| Compound | Space group | Functional | Result |
|---|---|---|---|
| Pt8Ge2B | C2/m | r2SCAN | imaginary part of the interband dielectric function at 0.5 eV 84; imaginary part of the interband dielectric function at 0.75 eV 63; imaginary part of the interband dielectric function at 1 eV 53; imaginary part of the interband dielectric function at 1.25 eV 36; imaginary part of the interband dielectric function at 1.5 eV 29; imaginary part of the interband dielectric function at 2 eV 21 |
| Y2CH2 | P-3m1 | r2SCAN | g(EF) 0.055 per eV per atom |
| ZnAuPdBa | R3m | r2SCAN | wavelength at the reflectance minimum 460 nm; reflectivity at the dip wavelength 41 % |
| AgLi3S2 | Ibam | r2SCAN | n-type DOS effective mass 0.68 m0; conduction band effective density of states Nc at 300 K 1.4e+19 cm⁻³; energy separation to the next conduction band 0.35 eV; hole eff. mass 0.63 m0; hole DOS effective mass 0.66 m0; valence band effective density of states Nv at 300 K 1.4e+19 cm⁻³ |
| Sm3CuGeS7 | P63 | r2SCAN shifted to the HSE06 gap | n(E ⊥ c) at 589 nm 2.80; refractive index nc at 589 nm 2.70 |
| Mo2CaO4 | Fd-3m | r2SCAN+U shifted to the HSE06 gap | zero-frequency electronic refractive index 2.13; electronic dielectric constant 4.52; 589 nm refractive index 2.20; constringence 21; threshold energy for direct absorption of 1 per micrometer 3.47 eV; calculated blueshift of the absorption onset from the bandgap 0.54 eV |
| BaCuCO3F2 | Pbcm | r2SCAN shifted to the HSE06 gap | a-axis refractive index at 589 nm 1.68; b-axis refractive index at 589 nm 1.76; refractive index nc at 589 nm 1.60 |
| SnMnSr4O8 | P4/mmm | r2SCAN+U | V/N 14 Å^3/atom |